Computed values

calcium difluoride (CaF2) in Fm-3m, No. 225, V(Ca)–V(F) pair, in its lowest form at each charge | DFT-HSE06 (remark: the supercell may bias an open shell's anisotropy; not checked against measurements) | (dE_f/dε_∥)_min over orientations, (001) biaxial strain, tension positive, q = 0: -89 meV/% | largest (most positive or least negative) strain derivative of the formation energy among defect orientations, (001) biaxial tension, q = 0: -24 meV/% | lowest slope of formation energy vs. tensile strain among defect orientations, uniaxial stress along [110], charge 0: -38 meV/% | strain sensitivity of the defect formation energy under [110] uniaxial tensile stress, signed maximum over orientations (q = 0): 6 meV/%
monoclinic HfO2 in P21/c, Re on Hf's site, in its lowest form at each charge | DD-r2SCAN (remark: the supercell may bias an open shell's anisotropy; not checked against measurements) | dE_f/dε for biaxial strain in the (001) plane, tension positive, q = 0: 70 meV/% | strain coefficient of the formation energy for uniaxial stress along [100], tension positive, charge state q = 0: -11 meV/%
indium gallium zinc oxide (InGaZnO4) in P2/m, No. 10, Ga(Zn)–V(In) pair, with its cations ordered, in its lowest form at each charge | DFT-HSE06 (remark: the supercell may bias an open shell's anisotropy; not checked against measurements) | formation energy shift per percent of tensile biaxial (001) strain, q = -1, at EF = EV: 45 meV/% | formation energy change per unit tensile strain under [100] uniaxial stress, q = -1, EF at the valence band maximum: 39 meV/%
α-Al2O3 in R-3c, interstitial Ni, in its lowest form at each charge | DFT-HSE06 (remark: the supercell may bias an open shell's anisotropy; not checked against measurements) | formation energy shift per percent of tensile biaxial (001) strain, q = +1, at EF = EV: -92 meV/% | strain sensitivity of the defect formation energy under [100] uniaxial tensile stress, signed minimum over orientations (q = +1, Fermi level at VBM): -56 meV/% | max ∂E_form/∂ε for [100] uniaxial stress, tension positive, maximum taken over orientations, charge state q = +1, εF = VBM: -18 meV/%